Within r2SCAN ΔSCF on r2SCAN+rVV10 geometries, a surface Hf atom (bonded to 6 O, and to Cl of the adsorbate; 1.1 Å below the adsorbate-free surface's top heavy atom; one of 2 alike) beside intact adsorbed TaCl5 on bare (-111) surface of monoclinic HfO₂ (surface coverage 0.76 nm⁻²) (remark: its lab check passed, but had no case like this; less sure for a transition metal in a compound) is found to have a ΔBE(Hf 4f7/2) vs. the substrate peak of 0.12 eV, an initial-state term of ΔEB(Hf 4f7/2) relative to the substrate line of 0.11 eV and a relaxation contribution to the Hf 4f7/2 chemical shift with respect to the substrate peak of 0.01 eV.